amorphous-phase InGaZnO4, O atom (bonded to 4 Zn; 2.43 Å from the defect) at an O vacancy (charge 0; the missing O was bonded to 1 In, 1 Ga and 2 Zn; nearest metals Zn at 1.5 Å, Ga at 2.0 Å, Zn at 2.3 Å, In at 2.9 Å and Ga at 3.3 Å) | DFT-r2SCAN (remark: such values missed their lab check; a learned potential made the glass) | quadrupole coupling C_Q of ¹⁷O: -1.61 MHz | field-gradient asymmetry η: 0.66
w-aluminum nitride, nearest-neighbor Va_Al–H_i pair, 0 charge state, spin-1, near-Cs symmetry | DFT-HSE06 | net spin on all the Al atoms: 0.01 electrons | net spin on all the H atoms: 0.01 electrons | net spin on all the N atoms: 1.98 electrons
tin-doped HfO2, orthorhombic, space group Pbcn (No. 60), 37.5% cation-site doping, stress-free, Hf20Sn12O64 SQS supercell, one configuration | DFT-r2SCAN (remark: not checked against measurements) | theoretical band gap (counting any defect levels): 3.90 eV
non-crystalline Si3N4 with 4.3 surface NH2 and 4.3 surface NH per square nanometer, bis(ethylcyclopentadienyl)ruthenium adsorbed on a full inhibitor layer of pivalic acid (bound by tBuCOOH + NH2* → C5H9O2* + NH3; 3.4 per nm²), 1.16 nm² surface unit cell | rev-vdW-DF2//r2SCAN+rVV10 (remark: not checked against measurements; one patch of a glass that a learned potential made; the slab has a lower form) | molecular adsorption energy (negative if bound): -0.58 eV
p(2×2) asymmetric-dimer reconstruction of clean Si(100), C atom (bonded to H and 2 C; one of 4 alike) of intact adsorbed MgCp2, at a coverage of 0.85/nm² | HSE06 ΔSCF on r2SCAN+rVV10 geometries (remark: its lab check passed, but had no case like this; partly dissociated, with a bond stretched by over 18%; less sure, as electrons probably drifted into a level that the hole pulls down) | core-level C 1s binding energy (from the vacuum level of the adsorbate-free surface, calibrated to one measured line): 289.45 eV
isolated neutral C–In atom pair, lowest electronic state found, relative to the separated-atom limit | scalar-relativistic MP2 (remark: not checked against measurements) | interaction energy (0.15 Å apart): 9679.5 eV | interaction energy (0.2 Å apart): 5681.0 eV | interaction energy (0.25 Å apart): 3555.9 eV | interaction energy (0.3 Å apart): 2329.0 eV | interaction energy (0.35 Å apart): 1597.1 eV | interaction energy (0.4 Å apart): 1142.8 eV
added Ir atom in a-Si3N4, q = +2, EF = Eg/2 above the VBM, average of the lowest-energy sites of all cells | r2SCAN+rVV10 on r2SCAN geometries (remark: not checked against measurements; a learned potential made the glass; the guest binds to a flaw of the glass in some cells) | solution energy (against bulk Ir): 4.32 eV | solution energy (against a free Ir atom): -3.25 eV
gaseous SeO3, name: selenium trioxide | ωB97X-D3(BJ) | Hirshfeld charge on the Se atom: 0.80 e | Hirshfeld charge on each O atom: -0.27 e
α-cristobalite SiO2(101) with single silanols (one OH per surface Si) at 4.9 per nm², reaction O-HfCl(OH)2* + H2O → O-Hf(OH)3* + HCl (co-reactant's ligand exchange; following O-H* + HfCl4 → O-HfCl3* + HCl and then O-HfCl3* + H2O → O-HfCl2(OH)* + HCl and then O-HfCl2(OH)* + H2O → O-HfCl(OH)2* + HCl; the grafted Hf is bonded to one O and one OH of the surface), surface cell area 1.63 nm² | transition-state theory on RPBE//r2SCAN+rVV10 (remark: r2SCAN+rVV10 missed its lab check on barriers; the products lie above the transition state; the saddle may be that of another motion) | log10 of the rate of crossing the barrier in s⁻¹ (from the gas at 1 Torr, per free site, 100 °C): -0.7 | log10 of the rate of crossing the barrier in s⁻¹ (from the gas at 1 Torr, per free site, 200 °C): 0.0 | log10 of the rate of crossing the barrier in s⁻¹ (from the gas at 1 Torr, per free site, 300 °C): 0.5 | log10 of the rate of crossing the barrier in s⁻¹ (from the gas at 1 Torr, per free site, 400 °C): 0.8 | log10 of the rate constant of crossing the barrier in s⁻¹ (from the adsorbed state, 100 °C): 6.2 | log10 of the rate constant of crossing the barrier in s⁻¹ (from the adsorbed state, 200 °C): 7.6
atomic H adsorbed on Ru(0001) precovered with 1.9 chd per nm², 1.59 nm² cell, chd: 1,3-cyclohexadiene | optB88-vdW//rev-vdW-DF2 (remark: the same calculation in rev-vdW-DF2 missed its lab check on clean surfaces; the clean surface's cell may differ in width) | change in adsorption energy from the clean surface (positive if weaker): 0.06 eV
In-Ga-Zn oxide (amorphous, 2:1:1 metal atomic ratio), H atom (of a hydroxyl; nearest O at 0.997 and 1.78 Å; its O has In at 2.10 Å (which has 5 O), In at 2.17 Å (5 O), In at 2.27 Å (6 O)) at interstitial H (charge +1; as a hydroxyl; nearest metals In at 2.4 Å, In at 2.5 Å, Ga at 2.6 Å, In at 2.8 Å and In at 3.0 Å) | HSE06 on r2SCAN geometries (remark: such values missed their lab check, which had only other elements; a learned potential made the glass) | quadrupole coupling C_Q of ²H: 0.202 MHz | field-gradient asymmetry η: 0.10
the reaction Ti(NH)Br3* → Ti(NH)Br2* + Br* on N/Ti-terminated TiN(100) | harmonic transition-state theory on optB88-vdW//rev-vdW-DF2 (remark: the same calculation in rev-vdW-DF2 missed its lab check on barriers) | log10 of the forward rate constant in s⁻¹ (200 °C): 6.1 | log10 of the forward rate constant in s⁻¹ (300 °C): 7.3 | log10 of the forward rate constant in s⁻¹ (400 °C): 8.1 | log10 of the backward rate constant in s⁻¹ (300 °C, per site at unit coverages): 10.2
cubic scandium oxide (space group Ia-3), Mg_i | DFT-r2SCAN (remark: this charge state isn't settled) | distance from the Mg atom to its nearest neighbour, O (charge -2): 2.01 Å | distance from the Mg atom to its nearest neighbour, O (charge -3): 2.00 Å | distance from the Mg atom to its nearest neighbour, O (charge -4): 2.00 Å
gas-phase abstraction Ir(EtCp)(chd) + OH → Ir(cyclo[CH2CHCHCHCHCH])(EtCp) + H2O, chd: 1,3-cyclohexadiene | PBE0-D3(BJ)//ωB97X-D3(BJ) (remark: the same calculation in ωB97M-V missed its lab check on activation energies; part of the path wasn't followed, so the barrier may be higher) | activation enthalpy at 298 K (from separated reactants, doublet path): -43.3 kJ/mol
bare Cu(100), ordered monolayer of the phosphonic acid C11H25O3P (R-PO(OH)2 → RPO3H* + ½ H2, R = undecyl), 3.94 molecules per nm², 1 per cell | rev-vdW-DF2 (remark: this kind of calculation missed its lab check; such changes were mostly too negative) | change in work function on coating: -1.32 eV
the reaction CHCHCC* → C2H2* + C2* on Mo(110) | harmonic transition-state theory on RPBE//rev-vdW-DF2 | log10 of the forward rate constant in s⁻¹ (200 °C): 9.8 | log10 of the forward rate constant in s⁻¹ (300 °C): 10.3 | log10 of the forward rate constant in s⁻¹ (400 °C): 10.7 | log10 of the backward rate constant in s⁻¹ (300 °C, per site at unit coverages): 0.5
monoclinic zirconia, nearest-neighbor Sc_Zr–H_i pair, charge 0, C1 symmetry, local vibrational mode: the highest of 3, mainly a stretch of O-H | HSE06 at r2SCAN's lattice (remark: rough, as the stretch pulls hard on its neighbours) | harmonic wavenumber: 3475 cm-1
polar orthorhombic Hf0.5Zr0.5O2 (space group 29) with cation-site Co at 3.12% and compensating O vacancies on 1.56% of the O sublattice, zero external stress, one special quasi-random Zr16Hf15CoO63 cell, domain-wall-free switching with interchange of the spacer and polar layers | r2SCAN+rVV10 (remark: this method missed its lab check; real films switch at far lower fields) | intrinsic coercive field from the path's steepest slope (forward): 11.6 MV/cm | intrinsic coercive field from the path's steepest slope (backward): 10.3 MV/cm
gaseous NbF4(NHMe), name: tetrafluoro(methylamido)niobium | binary-encounter-Bethe (BEB) theory on Hartree-Fock orbitals with an ωB97M-V threshold (remark: not checked against measurements; Hartree-Fock's electronic state may differ from DFT's) | total electron-impact ionization cross section at 12 eV: 0.166 Å² | total electron-impact ionization cross section at 15 eV: 0.486 Å² | total electron-impact ionization cross section at 20 eV: 1.75 Å² | total electron-impact ionization cross section at 30 eV: 5.36 Å² | total electron-impact ionization cross section at 50 eV: 9.18 Å² | total electron-impact ionization cross section at 70 eV: 10.8 Å²
polar o-HfO2 with 6.25% of the cations replaced by Ti, -1% biaxially strained (001) film, disorder represented by a single Hf30Ti2O64 SQS, concerted polarization flip via Pbcm as the oxygens pass between cations from one side of their plane to the other | HSE06 on r2SCAN+rVV10 geometries | theoretical band gap (at the transition state): 4.77 eV
amorphous In-Ga-Zn oxide (In:Ga:Zn = 5:1:3), Zn atom (bonded to 4 O; 2.38 Å from the defect) at interstitial H (charge -1; as H on metal; nearest metals In at 2.0 Å, In at 2.0 Å, Zn at 2.4 Å, Zn at 2.8 Å and In at 3.6 Å) | DFT-r2SCAN (remark: not checked against measurements; a learned potential made the glass; usually not the lowest form at this charge; without the cell's charged background, about 0.2 eV higher per unit of positive charge; with the core hole its sign may differ) | initial-state Zn 1s binding-energy shift (relative to its element's mean in the defect-free film): -0.22 eV | initial-state Zn 1s binding-energy shift (relative to the same atom without the defect): 0.17 eV
the gas-phase dissociation Si(OH)(OMe)2 → Si(OMe)2 + OH | B2GP-PLYP-D3(BJ)//ωB97X-D3(BJ) (remark: not checked against measurements) | bond dissociation energy at 0 K: 3.37 eV
ordered Hf0.5Zr0.5O2 (space group Pc), Cu_Hf, polar orthorhombic phase, Hf and Zr in alternate (001) planes, charge +1, spin 2, about C1 symmetry, nucleus: O with 2 Zr at 2.11 to 2.23 Å, 1 Hf at 2.21 Å and 1 Cu at 2.22 Å, 2.22 Å from the atom with the most spin | DFT-HSE06 (remark: this charge is never the stable one; a lower, rearranged state exists) | isotropic ¹⁷O hyperfine coupling a: -6.33 MHz | axial ¹⁷O hyperfine coupling b (A∥ = a + 2b): -3.66 MHz | quadrupole coupling eQVzz/h of ¹⁷O: -1.62 MHz | field-gradient asymmetry η: 0.51 | net spin on the atom (in its Voronoi cell): 0.087 electrons | net s spin on the atom (in its PAW sphere): 0.004 electrons
a-Al2O3 (7.2 OH/nm²), reaction O-H* + HfCl4 → O-HfCl3* + HCl at a full inhibitor layer of acetylacetone (enol) (bound by Hacac + OH* → C5H7O2* + H2O; 3.6 per nm²), A = 1.11 nm², P = 10 Pa | transition-state theory on HSE06-D3(BJ)//r2SCAN+rVV10 (remark: not checked against measurements; one patch of a glass that a learned potential made; the slab has a lower form; with estimated vibrations) | log10 of the net rate per site in s⁻¹, ignoring competing reactions (150 °C): -15.4 | log10 of the net rate per site in s⁻¹, ignoring competing reactions (250 °C): -9.9 | log10 of the net rate per site in s⁻¹, ignoring competing reactions (350 °C): -6.5